Relaxed structures from a DFT study of these cases:
- an As dangling bond (backed by one Al, one Ga and one In) with added SH near the interface of Al2O3 on As-terminated In0.5Ga0.5As(001)
- an As dangling bond (backed by one Al, one Ga and one In) near the interface of Al2O3 on As-terminated In0.5Ga0.5As(001)

They can include metastable forms and reference structures, such as a clean host or a free molecule. Learned potentials proposed many of the starting structures, and made any amorphous part.

A periodic cell (Al58As56Ga24H4In24O81S, charge -1, net moment 1 μB), relaxed in r2SCAN:
248
Lattice="11.849 0 0 0 11.7451 0 -0.5169 -0.4714 31.2563" pbc="T T T"
As 3.617 3.695 0.155
As 8.152 7.684 0.235
As 4.581 10.685 0.176
As 7.932 1.952 0.288
As 2.03 1.756 0.363
As 10.622 4.756 0.398
As 0.716 6.36 0.47
As 9.647 9.644 0.603
In 5.854 8.752 1.455
In 11.777 2.817 1.708
In 5.769 2.915 1.664
Ga 8.541 11.685 1.688
Ga 3.088 0.012 1.757
Ga 2.688 5.4 1.847
In 11.793 8.565 1.766
Ga 9.049 5.943 1.852
As 4.194 7.173 2.965
As 1.593 10.183 3.048
As 10.15 1.275 3.088
As 7.449 4.415 3.068
As 7.348 10.113 3.227
As 4.384 1.393 3.321
As 1.434 4.091 3.453
As 10.248 7.307 3.473
Ga 8.798 2.841 4.534
Ga 2.915 8.659 4.543
In 5.804 5.814 4.577
In -0.058 11.59 4.578
Ga 2.953 2.756 4.805
In -0.073 5.715 4.845
Ga 8.777 8.767 4.759
In 5.871 11.586 4.781
As 7.484 1.392 6.119
As 7.383 7.241 6.134
As 1.567 7.265 6.138
As 4.201 10.108 6.138
As 1.516 1.266 6.154
As 10.092 4.235 6.165
As 4.293 4.322 6.153
As 10.197 10.208 6.161
Ga 8.828 -0.069 7.601
In -0.092 2.777 7.586
In 5.863 2.819 7.62
Ga 2.891 5.767 7.596
Ga 8.74 5.758 7.599
In -0.083 8.687 7.621
In 5.814 8.691 7.642
Ga 2.863 11.569 7.637
As 1.497 4.292 9.031
As 4.237 1.334 9.071
As 10.168 1.35 9.098
As 7.407 4.311 9.116
As 4.221 7.2 9.095
As 10.121 7.222 9.065
As 1.498 10.139 9.128
As 7.44 10.199 9.054
Ga 2.859 2.828 10.509
Ga 8.798 2.832 10.528
In -0.15 5.71 10.514
Ga 8.775 8.726 10.543
In -0.106 -0.123 10.578
In 5.85 -0.111 10.568
In 5.774 5.742 10.6
Ga 2.85 8.633 10.561
As 1.467 1.416 11.992
As 7.436 1.418 12.02
As 10.149 4.231 12.041
As 1.427 7.17 11.992
As 7.382 7.251 12.004
As 4.265 10.085 11.976
As 4.184 4.25 12.067
As 10.141 10.177 12.052
Ga 2.865 -0.137 13.294
Ga 8.722 5.726 13.4
Ga 8.824 -0.003 13.485
Ga 2.723 5.682 13.483
In -0.129 8.65 13.498
In -0.11 2.807 13.603
In 5.856 2.848 13.558
In 5.821 8.668 13.585
As 4.196 1.259 14.792
As 1.48 10.262 14.788
As 4.057 7.15 14.906
As 10.025 7.151 14.878
As 7.474 10.292 14.896
As 7.37 4.442 15.046
As 10.167 1.367 15.148
As 1.435 4.263 15.146
Ga 8.834 8.793 16.32
Ga 2.898 8.882 16.257
In 5.678 -0.189 16.373
Ga 2.832 2.532 16.411
Ga 8.736 2.96 16.476
In 5.552 5.749 16.546
In 11.567 5.791 16.5
In -0.05 -0.227 16.583
As 0.806 7.99 17.491
As 6.63 7.981 17.514
As 4.589 3.579 17.734
H 8.444 0.371 17.765
As 2.145 0.575 17.76
As 7.334 1.407 17.774
As 10.694 9.479 17.923
As 4.711 9.612 17.857
As 9.997 4.533 18.261
H 1.144 7.717 18.944
Al 3.018 3.966 19.421
O 9.61 -0.247 19.733
O 1.406 4.674 19.747
O 6.884 5.9 19.842
O -0.01 1.961 19.945
Al -0.162 3.749 19.862
Al 6.919 7.847 19.916
Al 1.579 1.064 20.048
Al 8.639 5.718 20.003
Al 7.438 1.758 20.21
O 6.943 9.618 20.199
O 4.523 0.357 20.341
O 8.777 7.493 20.413
Al 10.401 1.047 20.497
O 9.118 2.324 20.543
O 2.756 2.481 20.506
Al 8.336 10.675 20.519
O 3.813 5.172 20.566
Al 5.63 10.826 20.634
O 6.06 2.788 20.74
Al 4.455 1.963 20.807
O 7.13 0.171 20.95
Al 5.47 5.753 20.885
Al 2.117 5.85 21.03
O 5.437 7.523 21.073
O 1.157 -0.091 21.282
O 2.613 7.532 21.381
O 11.135 3.866 21.583
O 8.743 4.969 21.639
O 0.361 6.41 21.581
Al 9.854 8.258 21.664
O -0.301 8.928 21.807
O 9.132 9.882 21.881
Al 9.324 3.32 22.027
Al 4.12 8.327 21.993
O 4.719 10.036 22.007
O 10.524 0.713 22.273
O 6.229 5.14 22.417
Al 1.067 7.883 22.357
Al 0.652 10.43 22.37
O 4.343 2.709 22.508
Al 6.141 3.344 22.486
O 1.959 4.816 22.519
Al 0.146 5.012 22.613
O 7.773 2.588 22.67
Al 2.711 3.311 22.922
Al 7.93 5.908 22.963
O 9.327 7.172 23.003
O 1.945 9.415 23.011
Al 9.729 10.859 23.235
Al 11.424 1.816 23.343
O 1.229 2.475 23.342
Al 4.751 10.99 23.566
O 5.842 0.774 23.693
O 10.098 2.966 23.673
O 4.086 7.702 23.69
O 11.409 10.689 23.842
O 8.455 0.07 23.993
Al 7.417 1.502 24.03
O 3.502 0.5 24.138
O 1.163 7.365 24.071
O 7.116 7.117 24.164
O 6.088 3.129 24.336
O 11.365 5.188 24.289
O 6.109 10.063 24.351
Al 4.599 1.923 24.481
O 8.293 4.86 24.457
O 9.041 9.5 24.495
Al 8.825 7.777 24.614
Al 2.573 8.555 24.558
O 3.235 3.318 24.689
Al 5.419 7.169 24.712
O 3.739 9.956 24.841
Al 9.947 4.228 24.914
Al 7.691 10.492 24.944
O -0.018 1.304 24.987
Al 1.472 2.35 25.241
Al 6.669 4.558 25.191
O 5.143 5.478 25.251
Al 0.704 6.14 25.265
Al -0.16 -0.362 25.455
Al 2.997 -0.334 25.714
O 2.343 5.814 25.803
O 7.797 1.603 25.856
Al 3.614 4.67 25.891
O 9.6 7.152 25.994
Al 5.311 9.842 25.976
O 1.32 10.726 26.095
O 0.846 3.62 26.224
O 5.391 8.081 26.223
O 2.43 1.269 26.265
O 4.898 1.887 26.291
O 2.297 8.39 26.34
O 10.26 0 26.492
O 9.8 3.388 26.454
Al 9.427 1.604 26.645
O 7.094 10.235 26.568
O 6.737 4.009 26.84
Al 6.478 2.242 26.869
O 0.255 6.735 26.871
O 4.379 11.038 26.917
Al 10.611 7.668 27.317
Al 2.113 6.857 27.384
Al 3.431 1.979 27.545
O 3.48 3.789 27.46
O 11.307 9.349 27.526
Al 1.391 9.513 27.503
O 3.871 6.314 27.788
Al 1.036 3.622 27.942
Al 5.167 7.499 27.892
Al 10.537 10.897 28.099
Al 7.633 9.955 28.233
Al 9.63 3.66 28.321
O 8.402 8.418 28.339
O 9.172 1.925 28.379
Al 6.673 4.765 28.45
O 6.543 6.516 28.415
O 1.784 2.113 28.527
O 6.664 1.95 28.56
O 1.655 5.256 28.626
O 11.296 4.086 28.673
O 1.772 8.135 28.718
O 4.611 9.002 28.659
O 2.39 10.66 28.73
Al 4.651 11.016 28.73
O 8.907 11.095 28.711
O 8.412 4.875 28.781
O 10.332 6.743 28.839
O -0.113 -0.032 28.929
O 4.235 1.128 28.948
Al 3.587 4.921 28.973
O 6.455 11.054 28.996
Al 8.415 6.808 29.06
Al 7.815 0.722 29.249
Al 1.464 0.486 29.275
O 5.293 4.064 29.32
Al -0.09 5.72 29.303
Al 3.074 8.924 29.65
Al 5.375 2.266 29.822
H 9.515 9.398 30.42
S 3.799 6.609 30.653
H 2.568 6.496 31.198

A periodic cell (Al58As56Ga24H4In24O81S), relaxed in r2SCAN:
248
Lattice="11.849 0 0 0 11.7451 0 -0.5169 -0.4714 31.2563" pbc="T T T"
As 3.603 3.682 0.156
As 8.179 7.745 0.238
As 4.555 10.676 0.181
As 7.912 1.978 0.268
As 2.034 1.75 0.381
As 10.66 4.799 0.399
As 0.739 6.395 0.441
As 9.664 9.685 0.606
In 5.83 8.733 1.423
In 11.792 2.847 1.718
In 5.724 2.938 1.707
Ga 8.494 11.707 1.707
Ga 3.076 0.01 1.775
Ga 2.688 5.423 1.807
In 11.784 8.553 1.801
Ga 9.067 5.967 1.851
As 4.17 7.189 2.963
As 10.136 1.296 3.066
As 7.443 4.441 3.057
As 1.573 10.191 3.057
As 7.309 10.115 3.208
As 4.366 1.386 3.341
As 1.45 4.123 3.444
As 10.234 7.314 3.494
Ga 8.775 2.85 4.522
In 5.785 5.828 4.574
Ga 2.889 8.659 4.551
In 11.761 11.6 4.579
Ga 2.937 2.769 4.806
In -0.073 5.715 4.848
Ga 8.755 8.787 4.753
In 5.858 11.586 4.793
As 1.492 1.279 6.143
As 7.473 1.404 6.108
As 10.077 4.235 6.146
As 4.282 4.33 6.148
As 1.551 7.273 6.144
As 7.364 7.256 6.123
As 4.182 10.105 6.132
As 10.176 10.218 6.157
Ga 8.814 -0.057 7.599
In -0.115 2.78 7.59
In 5.849 2.827 7.617
Ga 2.881 5.772 7.595
Ga 8.719 5.76 7.583
In -0.103 8.697 7.623
In 5.793 8.691 7.648
Ga 2.836 11.57 7.624
As 1.48 4.3 9.02
As 10.104 7.219 9.049
As 7.421 10.209 9.042
As 4.221 1.331 9.051
As 10.151 1.353 9.097
As 7.395 4.317 9.104
As 4.206 7.2 9.094
As 1.481 10.145 9.12
Ga 2.841 2.825 10.495
Ga 8.784 2.839 10.524
In -0.165 5.715 10.514
Ga 8.754 8.725 10.531
In -0.119 -0.119 10.578
In 5.83 -0.107 10.566
In 5.763 5.744 10.599
Ga 2.835 8.639 10.557
As 1.454 1.419 11.983
As 7.42 1.424 12.008
As 4.17 4.243 12.049
As 10.136 4.233 12.034
As 1.413 7.177 11.985
As 7.37 7.254 11.996
As 4.251 10.087 11.97
As 10.125 10.172 12.035
Ga 2.853 -0.133 13.289
Ga 8.712 5.729 13.396
Ga 8.805 -0.007 13.474
Ga 2.712 5.679 13.471
In -0.145 8.652 13.497
In -0.121 2.811 13.599
In 5.841 2.848 13.556
In 5.809 8.67 13.583
As 4.183 1.26 14.787
As 1.467 10.266 14.778
As 4.049 7.143 14.893
As 10.013 7.15 14.874
As 7.46 10.293 14.891
As 7.359 4.442 15.038
As 10.156 1.363 15.133
As 1.425 4.267 15.137
Ga 2.887 8.879 16.241
Ga 8.82 8.791 16.316
In 5.661 -0.19 16.372
Ga 2.821 2.537 16.406
Ga 8.722 2.952 16.47
In 5.541 5.748 16.546
In 11.557 5.791 16.498
In -0.06 -0.226 16.581
As 0.799 7.989 17.481
As 6.618 7.98 17.51
As 4.58 3.575 17.729
H 8.437 0.362 17.756
As 2.136 0.58 17.754
As 7.327 1.397 17.772
As 4.693 9.606 17.845
As 10.684 9.479 17.914
As 9.994 4.523 18.255
H 1.141 7.721 18.933
Al 3.017 3.963 19.425
O 9.608 -0.247 19.729
O 1.406 4.671 19.756
O 6.878 5.898 19.84
O -0.01 1.959 19.949
Al -0.162 3.747 19.866
Al 6.916 7.844 19.915
Al 1.578 1.061 20.049
Al 8.633 5.713 19.998
Al 7.439 1.754 20.21
O 6.937 9.617 20.197
O 4.524 0.346 20.341
O 8.776 7.489 20.406
Al 10.398 1.047 20.493
O 9.118 2.325 20.539
O 2.758 2.478 20.518
Al 8.336 10.67 20.513
O 3.814 5.166 20.571
O 6.058 2.784 20.738
Al 5.635 10.824 20.654
Al 4.457 1.952 20.807
Al 5.468 5.75 20.888
O 7.134 0.169 20.957
Al 2.12 5.843 21.042
O 5.44 7.52 21.084
O 1.161 -0.099 21.279
O 2.619 7.522 21.406
O 11.137 3.864 21.59
O 8.738 4.965 21.634
O 0.366 6.402 21.599
Al 9.855 8.249 21.659
O -0.298 8.916 21.812
O 9.133 9.873 21.874
Al 9.324 3.319 22.025
Al 4.126 8.319 22.013
O 4.723 10.03 22.025
O 10.519 0.715 22.27
O 6.227 5.135 22.422
Al 1.067 7.873 22.376
Al 0.66 10.42 22.364
O 4.349 2.688 22.515
Al 6.142 3.339 22.485
O 1.967 4.805 22.528
Al 0.154 5.002 22.629
O 7.772 2.581 22.666
Al 2.713 3.292 22.909
Al 7.924 5.904 22.96
O 9.315 7.166 22.997
O 1.948 9.409 23.025
Al 9.732 10.855 23.221
Al 11.423 1.817 23.338
O 1.233 2.46 23.34
Al 4.755 10.978 23.583
O 5.849 0.758 23.706
O 10.097 2.966 23.674
O 4.092 7.702 23.718
O 11.411 10.688 23.828
O 8.454 0.053 23.986
Al 7.428 1.49 24.019
O 1.158 7.366 24.098
O 3.506 0.488 24.155
O 7.114 7.104 24.193
O 6.088 3.125 24.338
O 11.376 5.183 24.308
O 6.107 10.042 24.369
Al 4.605 1.914 24.477
O 8.293 4.855 24.451
O 9.047 9.486 24.498
Al 8.831 7.764 24.615
Al 2.573 8.55 24.569
O 3.232 3.3 24.688
Al 5.419 7.171 24.754
Al 9.945 4.234 24.908
O 3.741 9.947 24.872
Al 7.696 10.478 24.941
O -0.02 1.311 24.988
Al 1.484 2.34 25.242
Al 6.666 4.563 25.181
O 5.133 5.472 25.265
Al 0.693 6.15 25.301
Al -0.158 -0.359 25.431
Al 2.999 -0.343 25.728
O 7.825 1.612 25.835
O 2.336 5.807 25.834
Al 3.604 4.653 25.881
O 9.632 7.133 25.979
Al 5.315 9.83 25.994
O 1.312 10.712 26.08
O 0.87 3.604 26.24
O 2.431 1.256 26.285
O 4.911 1.875 26.291
O 5.391 8.075 26.278
O 2.291 8.375 26.355
O 10.267 -0.005 26.476
O 9.816 3.399 26.453
Al 9.454 1.612 26.625
O 7.109 10.235 26.576
Al 6.5 2.244 26.839
O 6.755 4.012 26.833
O 0.251 6.732 26.931
O 4.392 11.031 26.947
Al 10.57 7.679 27.345
Al 2.133 6.845 27.413
Al 3.457 1.966 27.548
O 3.514 3.781 27.461
O 11.309 9.355 27.549
Al 1.348 9.481 27.468
O 3.875 6.32 27.831
Al 1.058 3.616 27.954
Al 5.153 7.511 27.969
Al 10.565 10.925 28.086
Al 7.697 9.935 28.216
Al 9.653 3.665 28.308
O 8.485 8.398 28.289
O 9.204 1.925 28.369
Al 6.693 4.771 28.438
O 6.56 6.527 28.45
O 6.703 1.888 28.514
O 1.823 2.12 28.549
O 1.687 5.241 28.646
O 11.316 4.09 28.674
O 1.794 8.124 28.746
O 4.581 9.042 28.693
O 2.254 10.656 28.718
Al 4.777 11.032 28.731
O 8.948 11.083 28.71
O 8.428 4.871 28.786
O -0.171 0.074 28.948
O 10.334 6.737 28.864
O 4.276 1.103 28.955
Al 3.627 4.892 28.971
O 6.533 11.014 29.03
Al 8.436 6.803 29.069
Al 7.887 0.724 29.232
Al 1.424 0.517 29.281
O 5.35 4.005 29.311
Al -0.061 5.735 29.263
Al 2.98 9.148 29.576
Al 5.449 2.221 29.794
H 9.537 9.43 30.424
S 4.02 6.31 30.782
H 2.743 6.688 30.975

A periodic cell (Al58As56Ga24H4In24O81S), relaxed in r2SCAN:
248
Lattice="11.849 0 0 0 11.7451 0 -0.5169 -0.4714 31.2563" pbc="T T T"
H 3.666 7.06 0.095
As 1.016 0.779 0.244
As 7.918 2.036 0.248
As 3.778 4.143 0.283
As 8.139 7.745 0.267
As 10.656 4.807 0.408
As 0.714 6.43 0.539
As 3.522 9.422 0.635
As 9.64 9.686 0.66
In 11.762 2.723 1.592
In 5.81 8.687 1.608
Ga 2.677 11.492 1.668
Ga 8.508 -0.024 1.751
In 5.714 2.973 1.772
Ga 9.022 5.934 1.864
In 11.731 8.567 1.896
Ga 2.564 5.484 2.062
As 4.137 1.276 3.095
As 10.069 1.337 3.135
As 7.423 4.412 3.15
As 4.154 7.104 3.179
As 1.411 10.105 3.32
As 7.266 10.146 3.25
As 1.293 3.998 3.454
As 10.148 7.271 3.53
Ga 8.695 2.797 4.608
In 5.721 5.693 4.719
Ga 2.801 8.582 4.687
In 5.661 11.61 4.704
In 11.589 11.576 4.692
Ga 2.844 2.655 4.753
Ga 8.66 8.72 4.797
In 11.665 5.634 4.871
As 7.326 1.331 6.115
As 1.413 1.23 6.184
As 4.172 4.174 6.193
As 9.994 4.184 6.225
As 1.451 7.157 6.208
As 7.289 7.198 6.194
As 4.122 10.085 6.174
As 10.043 10.148 6.237
Ga 8.674 -0.115 7.634
In 11.676 2.738 7.638
Ga 2.798 5.668 7.633
Ga 8.653 5.718 7.649
In 5.764 2.74 7.68
In 11.665 8.629 7.658
In 5.722 8.662 7.687
Ga 2.761 11.524 7.663
As 4.141 1.262 9.122
As 10.058 1.299 9.104
As 1.41 4.236 9.095
As 7.315 4.26 9.141
As 4.13 7.14 9.103
As 10.035 7.171 9.115
As 1.407 10.086 9.146
As 7.334 10.156 9.114
Ga 8.721 2.791 10.548
Ga 2.779 2.768 10.55
In 5.693 5.706 10.619
In 11.623 5.673 10.569
Ga 2.769 8.579 10.576
Ga 8.69 8.682 10.582
In 5.754 11.583 10.635
In 11.652 11.582 10.583
As 1.385 1.356 12.013
As 7.366 1.381 12.043
As 1.36 7.135 12.03
As 7.301 7.204 12.031
As 4.178 10.018 12.016
As 4.115 4.205 12.083
As 10.074 4.18 12.071
As 10.072 10.135 12.068
Ga 2.791 -0.185 13.32
Ga 8.658 5.69 13.419
Ga 8.761 -0.041 13.499
Ga 2.668 5.64 13.505
In -0.188 8.63 13.527
In -0.165 2.765 13.623
In 5.797 2.818 13.578
In 5.75 8.617 13.625
As 4.137 1.223 14.798
As 1.422 10.229 14.833
As 9.966 7.12 14.885
As 7.413 10.255 14.906
As 4.001 7.089 14.951
As 7.319 4.404 15.068
As 10.126 1.318 15.161
As 1.386 4.225 15.161
Ga 2.847 8.84 16.285
Ga 8.783 8.763 16.325
In 5.623 -0.219 16.381
Ga 2.783 2.498 16.419
Ga 8.699 2.914 16.472
In 11.526 5.771 16.492
In -0.091 -0.252 16.635
In 5.52 5.701 16.592
As 0.753 7.957 17.516
As 6.58 7.961 17.508
H 8.421 0.312 17.74
As 2.126 0.561 17.79
As 7.317 1.353 17.769
As 4.565 3.491 17.76
As 10.638 9.444 17.94
As 4.664 9.586 17.872
As 9.979 4.508 18.243
H 1.073 7.662 18.967
Al 3.011 3.969 19.428
O 9.626 -0.226 19.73
O 1.41 4.684 19.731
Al -0.163 3.768 19.848
O 6.885 5.906 19.815
O 0.006 1.984 19.946
Al 6.927 7.861 19.898
Al 8.638 5.722 19.967
Al 1.582 1.083 20.071
Al 7.475 1.762 20.191
O 6.956 9.637 20.162
O 4.545 0.385 20.295
O 8.777 7.499 20.393
Al 10.416 1.071 20.487
O 9.144 2.352 20.513
O 3.827 5.184 20.54
Al 8.349 10.687 20.501
O 2.749 2.519 20.635
Al 5.645 10.848 20.603
Al 4.511 1.999 20.738
O 6.115 2.823 20.697
O 7.147 0.184 20.948
Al 5.482 5.766 20.865
Al 2.136 5.863 21.017
O 5.462 7.536 21.067
O 1.151 -0.085 21.275
O 2.641 7.542 21.375
O 11.154 3.884 21.577
O 8.751 4.979 21.599
O 0.39 6.415 21.569
Al 9.86 8.264 21.643
O -0.293 8.926 21.814
O 9.141 9.889 21.867
Al 9.345 3.343 22.007
Al 4.149 8.346 21.98
O 4.75 10.06 21.988
O 10.513 0.762 22.267
Al 1.089 7.883 22.349
O 6.248 5.155 22.395
Al 0.667 10.431 22.353
O 4.423 2.689 22.477
Al 6.189 3.354 22.451
O 1.99 4.79 22.48
O 7.806 2.575 22.636
Al 0.189 5.017 22.606
Al 2.722 3.226 22.735
Al 7.937 5.924 22.914
O 9.323 7.177 22.976
O 1.958 9.425 22.993
Al 9.755 10.874 23.201
Al 11.422 1.869 23.326
O 1.25 2.446 23.299
Al 4.813 11.004 23.549
O 5.905 0.773 23.722
O 10.107 3.021 23.667
O 4.115 7.735 23.684
O 11.43 10.748 23.805
O 8.495 0.05 23.999
Al 7.486 1.502 24.005
O 1.224 7.339 24.05
O 3.549 0.534 24.088
O 7.118 7.105 24.184
O 6.126 3.168 24.3
O 11.444 5.191 24.293
O 6.161 10.043 24.339
Al 4.648 1.96 24.419
O 8.317 4.88 24.387
Al 2.597 8.591 24.519
O 9.086 9.462 24.511
O 3.239 3.318 24.597
Al 8.84 7.739 24.606
Al 5.422 7.204 24.739
O 3.787 9.986 24.814
Al 9.964 4.313 24.895
Al 7.742 10.469 24.942
O -0.03 1.418 25.004
Al 6.69 4.626 25.116
Al 1.532 2.407 25.201
O 5.14 5.504 25.241
Al 0.808 6.118 25.274
Al -0.12 -0.27 25.387
Al 3.038 -0.283 25.643
O 7.911 1.675 25.804
Al 3.616 4.645 25.778
O 2.464 5.908 25.857
O 9.594 6.983 25.948
O 1.369 10.766 25.93
Al 5.348 9.869 25.953
O 4.959 1.971 26.245
O 0.983 3.686 26.24
O 2.482 1.316 26.251
O 5.384 8.116 26.265
O 2.239 8.466 26.272
O 9.87 3.471 26.445
O 10.333 0.042 26.478
Al 9.544 1.675 26.593
O 7.139 10.269 26.576
Al 6.567 2.32 26.773
O 6.817 4.087 26.762
O 0.322 6.719 26.878
O 4.433 11.111 26.85
Al 10.611 7.546 27.243
O 11.165 9.249 27.263
Al 1.157 9.571 27.329
O 3.528 3.874 27.417
Al 2.167 7.01 27.389
Al 3.515 2.049 27.512
Al 1.131 3.658 27.975
O 3.854 6.541 28.024
Al 5.239 7.621 27.984
Al 10.641 10.824 27.985
Al 7.708 10.012 28.244
Al 9.716 3.711 28.302
O 9.397 1.934 28.366
O 6.912 2.018 28.441
Al 6.757 4.819 28.369
O 6.588 6.558 28.423
O 8.409 8.449 28.362
O 0.479 11.128 28.381
O 1.865 2.115 28.579
O 1.809 8.44 28.629
Al 4.768 11.213 28.614
O -0.469 4.108 28.685
O 1.73 5.287 28.711
O 9.066 11.107 28.719
O 8.474 4.905 28.768
O 10.376 6.749 28.838
O 4.724 9.14 28.753
O 4.462 1.318 28.864
Al 3.651 4.981 28.9
O 6.559 11.162 28.993
Al 8.452 6.847 29.097
Al 8.016 0.801 29.212
O 5.404 4.055 29.217
O 2.992 11.026 29.156
Al 1.584 0.461 29.33
Al -0.049 5.724 29.37
Al 3.089 9.271 29.56
Al 5.655 2.319 29.711
H 9.538 9.44 30.487
S 4.202 5.761 31.03
